First-principles data

(CS2)(S12) (R-3m) | r²SCAN+SOC | valence-band spin splitting Δv 0.00 meV | valence-band spin-splitting constant 0.00 eV Å | energy separation of the spin-split conduction bands 0.00 meV | conduction-band spin-splitting coefficient α 0.00 eV Å
KBr·H2O (Pmma) | r²SCAN+SOC | valence-band spin splitting Δv 0.00 meV | valence-band spin-splitting constant 0.00 eV Å | energy separation of the spin-split conduction bands 0.00 meV | conduction-band spin-splitting coefficient α 0.00 eV Å
F8 Li3 Na3 Zn1 (R-3m, No. 166) | r²SCAN+SOC | valence-band spin splitting Δv 0.00 meV | valence-band spin-splitting constant 0.00 eV Å | energy separation of the spin-split conduction bands 0.00 meV | conduction-band spin-splitting coefficient α 0.00 eV Å
SrCaMgBr6 (P-31c) | r²SCAN+SOC | valence-band spin splitting Δv 0.00 meV | valence-band spin-splitting constant 0.00 eV Å | energy separation of the spin-split conduction bands 0.00 meV | conduction-band spin-splitting coefficient α 0.00 eV Å
Al10 Mg1 O16 (R3m, No. 160) | r²SCAN+SOC | valence-band spin splitting Δv 0.00 meV | energy separation of the spin-split conduction bands 0.00 meV
BaLaCuTeSeS (Pnma) | r²SCAN+SOC | valence-band spin splitting Δv 0.00 meV | valence-band spin-splitting constant 0.00 eV Å | energy separation of the spin-split conduction bands 0.00 meV | conduction-band spin-splitting coefficient α 0.00 eV Å
cubic CsGeBr3 (Pm-3m) | r²SCAN+SOC | valence-band spin splitting Δv 0.00 meV | valence-band spin-splitting constant 0.00 eV Å | spin-orbit split-off energy of the conduction band 0.21 eV | energy separation of the spin-split conduction bands 0.00 meV | conduction-band spin-splitting coefficient α 0.00 eV Å
Bi2 O6 Zn1 Zr1 (R3, No. 146) | r²SCAN+SOC | valence-band spin splitting Δv 7 meV | energy separation of the spin-split conduction bands 240 meV | conduction-band spin-splitting coefficient α 1.0 eV Å
H3 I1 Li1 N1 (Cmc21, No. 36) | r²SCAN+SOC | valence-band spin splitting Δv 0.00 meV | valence-band spin-splitting constant 0.11 eV Å | energy separation of the spin-split conduction bands 0.00 meV
melilite-type Ca2ZnGe2O7 | r²SCAN+SOC | valence-band spin splitting Δv 0.00 meV | energy separation of the spin-split conduction bands 0.00 meV
LiLuSiO4 (Pnma) | r²SCAN+SOC | valence-band spin splitting Δv 0.00 meV | valence-band spin-splitting constant 0.00 eV Å | energy separation of the spin-split conduction bands 0.00 meV | conduction-band spin-splitting coefficient α 0.00 eV Å
Hg1 Pb1 Rb2 (Cmcm, No. 63) | r²SCAN+SOC | valence-band spin splitting Δv 0.00 meV | valence-band spin-splitting constant 0.00 eV Å | energy separation of the spin-split conduction bands 0.00 meV | conduction-band spin-splitting coefficient α 0.00 eV Å
SnO2Se2Cl8 (C2/c) | r²SCAN+SOC | valence-band spin splitting Δv 0.00 meV | valence-band spin-splitting constant 0.00 eV Å | energy separation of the spin-split conduction bands 0.00 meV | conduction-band spin-splitting coefficient α 0.00 eV Å
C3H6ClN3O4 (Cmc21, No. 36) | r²SCAN+SOC | valence-band spin splitting Δv 0.00 meV | energy separation of the spin-split conduction bands 0.00 meV
Ag1 Li1 P2 S6 (C2/c, No. 15) | r²SCAN+SOC | valence-band spin splitting Δv 0.00 meV | valence-band spin-splitting constant 0.00 eV Å | energy separation of the spin-split conduction bands 0.00 meV | conduction-band spin-splitting coefficient α 0.00 eV Å
Ac2 O4 Pt1 (Cmce, No. 64) | r²SCAN+SOC | valence-band spin splitting Δv 0.00 meV | valence-band spin-splitting constant 0.00 eV Å | energy separation of the spin-split conduction bands 0.00 meV | conduction-band spin-splitting coefficient α 0.00 eV Å
C17H15BF2N2O2 (P-1, No. 2) | r²SCAN+SOC | valence-band spin splitting Δv 0.00 meV | valence-band spin-splitting constant 0.00 eV Å | energy separation of the spin-split conduction bands 0.00 meV | conduction-band spin-splitting coefficient α 0.00 eV Å
C6H6N2OS2 (P21, No. 4) | r²SCAN+SOC | valence-band spin splitting Δv 0.00 meV | energy separation of the spin-split conduction bands 0.00 meV
K2YNb5O15 (P4/mbm) | r²SCAN+SOC | valence-band spin splitting Δv 0.00 meV | valence-band spin-splitting constant 0.00 eV Å | energy separation of the spin-split conduction bands 0.00 meV | conduction-band spin-splitting coefficient α 0.00 eV Å
F1 O1 Sb1 (Pnma, No. 62) | r²SCAN+SOC | valence-band spin splitting Δv 0.00 meV | valence-band spin-splitting constant 0.00 eV Å | energy separation of the spin-split conduction bands 0.00 meV | conduction-band spin-splitting coefficient α 0.00 eV Å
C19H14FNO2 (P-1) | r²SCAN+SOC | valence-band spin splitting Δv 0.00 meV | valence-band spin-splitting constant 0.00 eV Å | energy separation of the spin-split conduction bands 0.00 meV | conduction-band spin-splitting coefficient α 0.00 eV Å
P2 Zn1 (Pna21, No. 33) | r²SCAN+SOC | valence-band spin splitting Δv 0.00 meV | energy separation of the spin-split conduction bands 7 meV
Cs6ZnF8 (R-3) | r²SCAN+SOC | valence-band spin splitting Δv 0.00 meV | valence-band spin-splitting constant 0.00 eV Å | energy separation of the spin-split conduction bands 0.00 meV | conduction-band spin-splitting coefficient α 0.00 eV Å
LaZnPO (P4/nmm) | r²SCAN+SOC | valence-band spin splitting Δv 0.00 meV | valence-band spin-splitting constant 0.00 eV Å | energy separation of the spin-split conduction bands 0.00 meV | conduction-band spin-splitting coefficient α 0.00 eV Å